rhombohedral CdHgZn3Te5 (space group R3m) was studied in r2SCAN meta-GGA, where its electron band mass equals 0.07 m₀.

Within rev-vdW-DF2, LiPO2 (space group P21/m) (remark: doubtful: two programs disagree under rev-vdW-DF2) is found to have an electron band mass of 1.06 m₀.

Within SCAN, orthorhombic Y4S3O4 (space group Amm2) (P = 4.5 GPa) is found to have an electron band mass of 0.38 m₀.

orthorhombic TiO2 (space group Ama2) (with the lattice vectors of GeO2) was studied in r2SCAN meta-GGA (remark: doubtful), where its electron band mass equals 1.50 m₀. When unstrained TiO2 (anatase, I41/amd) is measured, the electron mass is 1 m_e (single crystal).

tetragonal Zn3Hg2S4Se (space group I-4m2) was studied in DFT-LDA, where its electron band mass equals 0.07 m₀.

monoclinic NaLiV2Se3S (space group C2/m) (under biaxial strain of +1.5% in the (001) plane) was studied in r2SCAN meta-GGA, where its electron band mass equals 0.89 m₀.

Within GLLB-SC, CsHgCoH6 (space group P312) (at 3 GPa) is found to have an electron band mass of 0.91 m₀.

tetragonal AgAlGeO4 (space group I-4) (+2.4% biaxial strain parallel to (001), zero out-of-plane strain) was studied in HLE17, where its electron band mass equals 0.60 m₀.

Within r2SCAN meta-GGA, rhombohedral Pb4CdSe2Te3 (space group R3m) is found to have an electron band mass of 0.19 m₀.

monoclinic ordered Mg0.125Zn0.875O (space group Cm) (under biaxial strain of -1.6% in the (100) plane) was studied in r2SCAN meta-GGA, where its electron band mass equals 0.22 m₀.

Within DFT (PBEsol), trigonal KIrSe2 (space group P-3m1) is found to have an electron band mass of 0.35 m₀.

Within MS2, HfSnO4 (space group P-4m2) (at 3 GPa) is found to have an electron band mass of 0.29 m₀.